Calculations on the 180° domain wall on (11-20) in wurtzite CuI (the armchair inversion boundary, at +3% biaxial strain across the polar axis) with DFT-PBEsol (remark: not checked against measurements) yield a domain-wall energy of 42.4 mJ/m², a barrier to domain-wall propagation by one step, whole wall moving together of 66.3 mJ/m² and a ΔP between the adjacent domains of 50.2 μC/cm².
With r2SCAN on r2SCAN+rVV10 geometries, we obtain for the 180° domain wall on (10-10) in wurtzite Zn0.917Cd0.083O (the zigzag inversion boundary IDB*, one random arrangement of 216 sites) (remark: not checked against measurements) a domain-wall energy of 149 mJ/m² and a mean energy barrier for one-step propagation of a planar domain wall of 242 mJ/m².
With DFT-r2SCAN, we obtain for the 180° ferroelectric domain wall parallel to (010) in the polar orthorhombic (Pca2_1) phase of ZrO₂ (with the tetragonal pattern reversed and the polar layers shifted by half a cell, strained across the polar axis by 0% along a and +1.5% along b) (remark: not checked against measurements) a domain-wall energy of 225.2 mJ/m², a rigid-wall hopping barrier for one step, O staying in its cation tetrahedron of 437.2 mJ/m² and a difference in polarization between the two sides of the wall, O staying in its cation tetrahedron of 97.7 μC/cm².
With r2SCAN+rVV10, we obtain for the 180° domain wall on (10-10) in R3c LiNbO3 (the X wall, at +2% biaxial strain across the polar axis) (remark: not checked against measurements; the cell's two walls differ) a domain-wall energy of 185.4 mJ/m², a barrier to domain-wall propagation by one step, whole wall moving together of 18.4 mJ/m² and an electric field at which the barrier to whole-wall motion vanishes at 0 K of 2.1 MV/cm.
With HSE06 on r2SCAN+rVV10 geometries, we obtain for the 180° polarization domain wall on (101̄0) in wurtzite-structure Al₀.₅₄₆Sc₀.₄₅₄N (IDB* zigzag wall, one random alloy configuration, 216-site supercell) (remark: not checked against measurements) a domain-wall energy of 173 mJ/m² and a mean energy barrier for one-step propagation of a planar domain wall of 198 mJ/m².
With HSE06 on r2SCAN+rVV10 geometries, we obtain for the 180° domain wall on (010) in polar orthorhombic (Pca21) HfO2 (with the tetragonal pattern reversed and the polar layers in register, which is locally Pbca, at -1% biaxial strain across the polar axis) (remark: not checked against measurements) a domain-wall energy of -39 mJ/m² and an E_b for moving the whole wall by one step via oxygen crossing the cation plane of 258.2 mJ/m².
Calculations on the 180° domain wall on (21-30) in wurtzite BN (an IDB* with a kink every 2½ cells, whose step moves those kinks, at +4% biaxial strain across the polar axis) with HSE06 on r2SCAN+rVV10 geometries (remark: not checked against measurements) yield a domain-wall energy of 765.1 mJ/m² and a barrier to domain-wall propagation by one step, whole wall moving together of 631.4 mJ/m².
Calculations on the 180° polarization domain wall on (112̄0) in wurtzite-structure Al₀.₉₅₈Sc₀.₀₄₂N (armchair IDB, one randomly generated alloy supercell, N = 240 sites) with PBEsol on r2SCAN+rVV10 geometries (remark: not checked against measurements) yield a domain-wall energy of 277 mJ/m² and a mean energy barrier for one-step propagation of a planar domain wall of 267 mJ/m².
Calculations on the 180° domain wall on (21-30) in wurtzite LiI (an IDB* with a kink every 2½ cells, whose step moves those kinks, at +3% biaxial strain across the polar axis) with HSE06 on r2SCAN+rVV10 geometries (remark: not checked against measurements) yield a domain-wall energy of 17.1 mJ/m² and a barrier to domain-wall propagation by one step, whole wall moving together of 13.7 mJ/m².
With LDA on r2SCAN+rVV10 geometries, we obtain for the 180° polarization domain wall on (101̄0) in wurtzite-structure MgS (m-plane IDB*, -3% basal-plane biaxial strain) (remark: not checked against measurements) a domain-wall energy of 113.1 mJ/m² and a barrier to domain-wall propagation by one step, whole wall moving together of 266.0 mJ/m².
Calculations on the 180° domain wall on (010) in polar orthorhombic (Pca21) Zr0.911Si0.089O2 (with the tetragonal pattern reversed and the polar layers in register, which is locally Pbca, one random arrangement of 168 sites) with HSE06 on r2SCAN+rVV10 geometries (remark: not checked against measurements; a lower form on the path isn't counted) yield a domain-wall energy of 57 mJ/m².
Calculations on the 180° domain wall on (10-10) in wurtzite Al0.833Mg0.111Ta0.056N (the zigzag inversion boundary IDB*, one random arrangement of 216 sites) with LDA on r2SCAN+rVV10 geometries (remark: not checked against measurements) yield a domain-wall energy of 231 mJ/m² and a mean energy barrier for one-step propagation of a planar domain wall of 362 mJ/m².